DFT results

[GGA-PBEsol] Ag2In5(001) slab [C2/m, no. 12], 14.2 Å thick film: work function Φ = 3.98 eV
[GGA-PBE] half-Heusler MnCoSb(110) slab, 10.3 Å thick film: work function Φ = 4.52 eV